DFT results

Crystal & Case & Functional & Remark & Result \\
\hline
single Pb adatom on the Hf(0001) surface & - & RPBE & the same calculation in r2SCAN+rVV10 missed its lab check on barriers; the slab's magnetism may be an artefact & hopping diffusion barrier in the easiest direction 0.123 eV \\
amorphous InGaZnO4 of low density (5.24 g/cm³) & O atom (neighbours Ga at 1.95 Å (which has 5 O), In at 2.07 Å (5 O), In at 2.07 Å (6 O)), defect-free, quenched sample 6, 1 eV broadening, energy scale calibrated to ZnO's measured peak & r2SCAN with a full core hole & such values missed their lab check; a learned potential made the glass & onset of the O K-edge absorption (where the cross-section reaches 0.25 Mb) 531.44 eV; centroid of the O K-edge absorption (over 528 to 548 eV) 538.45 eV; peak energy of the O K-edge absorption (1st of 4 peaks) 533.5 eV; peak energy of the O K-edge absorption (2nd of 4 peaks) 535.4 eV; peak energy of the O K-edge absorption (3rd of 4 peaks) 537.9 eV; peak energy of the O K-edge absorption (4th of 4 peaks) 540.1 eV \\